| Compound | Symmetry | Case | Theory | Result |
|---|---|---|---|---|
| B2 cobalt monoaluminide(110) slab | - | 18.1 Å thick | DFT-PBE | density of states within about 0.2 eV of the Fermi level 0.492 states/eV per atom |
| HAlO2 | - | sheet | HSE06@PBE | electron affinity 1.12 eV |
| Sc₂CO | R-3m, no. 166 | neutral vacant oxygen site, 28-atom cell, chemical potentials of the pure elements | DFT-PBEsol | formation energy 6.51 eV |
| LaAgF₄ | R-3m, no. 166 | neutral vacant lanthanum site, 24-atom cell, chemical potentials of the pure elements | DFT-PBEsol | formation energy 12.37 eV |